Computed values

r²SCAN run on Fe10InSn (space group C2/m) finished: density of states within about 0.4 eV of the Fermi level = 0.627 states/eV per atom, spin polarisation near the Fermi level = -48.18 %, largest spin moment on one atom = 2.857 μB
r²SCAN run on CaNi5AlGa (space group Cmcm) finished: density of states within about 0.4 eV of the Fermi level = 0.629 states/eV per atom
GGA-PBEsol run on Nb4CoPtAl6 (space group P-3m1), -1.6% (0001) biaxial strain finished: density of states within about 0.4 eV of the Fermi level = 0.573 states/eV per atom, energy relative to the unstrained cell = 8.203 meV/atom, mean in-plane stress, positive in tension = -5.363 GPa
r2SCAN+D3(BJ) run on Nb2MoWSe8 (space group Pm), +1% (001) biaxial strain finished: density of states within about 0.4 eV of the Fermi level = 0.377 states/eV per atom, energy relative to the unstrained cell = 2.431 meV/atom, mean in-plane stress, positive in tension = 2.084 GPa
GGA-PBEsol run on HfTi3CN2 (space group P1), -2.4% axial strain along [100] at fixed cross-section finished: density of states within about 0.4 eV of the Fermi level = 0.334 states/eV per atom, energy relative to the unstrained cell = 8.560 meV/atom, uniaxial stress, positive in tension = -10.31 GPa
HSE06+D3(BJ) run on C12H16Cl2AuN4O2 (space group P-1), -0.8% (001) biaxial strain (remark: doubtful: the average over energy may be far from the value at the Fermi level itself, and can even change the other way) finished: density of states within about 0.4 eV of the Fermi level = 0.066 states/eV per atom
v2-sregTM run on In12C2P3N (space group P1) finished: density of states within about 0.4 eV of the Fermi level = 0.263 states/eV per atom
HSE run on TiMnIrRu (space group P42/mmc) finished: density of states within about 0.4 eV of the Fermi level = 0.362 states/eV per atom, spin polarisation near the Fermi level = 74.49 %, largest spin moment on one atom = 4.072 μB
r2SCAN+SOC run on Nb10Pb7 (space group P-31m), -1.6% (0001) biaxial strain finished: density of states within about 0.4 eV of the Fermi level = 0.614 states/eV per atom, energy relative to the unstrained cell = 6.069 meV/atom, mean in-plane stress, positive in tension = -2.812 GPa
r2SCAN+rVV10 run on CoNi3Cu2 (space group P-3m1) finished: density of states within about 0.4 eV of the Fermi level = 0.869 states/eV per atom, spin polarisation near the Fermi level = -64.62 %, largest spin moment on one atom = 2.054 μB
rev-vdW-DF2 run on Sn4S4SeTe3 (space group P3m1), +2% (0001) biaxial strain finished: density of states within about 0.4 eV of the Fermi level = 0.353 states/eV per atom, energy relative to the unstrained cell = 6.186 meV/atom, mean in-plane stress, positive in tension = 1.757 GPa
GGA-PBEsol run on Pt2CoPdNi4Si4 (space group Amm2), -1% (001) biaxial strain finished: density of states within about 0.4 eV of the Fermi level = 0.336 states/eV per atom, energy relative to the unstrained cell = 2.498 meV/atom, mean in-plane stress, positive in tension = -3.391 GPa
rSCAN run on MgSnS2 (space group Pmmm) finished: density of states within about 0.4 eV of the Fermi level = 0.052 states/eV per atom
optPBE-vdW run on Ir4Rh4Zn4Al3In (space group P-42m) (remark: doubtful) finished: density of states within about 0.4 eV of the Fermi level = 0.325 states/eV per atom
r²SCAN run on MgSc5Mn3Ni3 (space group Imm2) finished: density of states within about 0.4 eV of the Fermi level = 0.826 states/eV per atom, spin polarisation near the Fermi level = -22.67 %, largest spin moment on one atom = 4.190 μB
BEEF-vdW run on Cu2PbSeTe2 (space group Cmc21) finished: density of states within about 0.4 eV of the Fermi level = 0.663 states/eV per atom